Simulation summary

When the (101) zircon-type ZrSiO4 surface (terminated by Zr over 2 O, from the bulk band edges) is calculated with DFT (r2SCAN), the ionisation energy is 6.27 eV. We ran DFT (r2SCAN) on a single phosphorus impurity atom in IrO2 (P4_2/mnm) (remark: it replaces Ir) and found that its enthalpy of solution at saturation is 2.40 eV and its volume change is -9.3 Å³ per solute atom.